Simulation summary

r2SCAN+D3(BJ) run on AsPSTe2 [No. 12] (remark: doubtful: the cell and its end members may not have kept one structure) finished: mixing enthalpy with respect to R-3m Te2As2S and R-3m Te2P2S = 8.427 meV/atom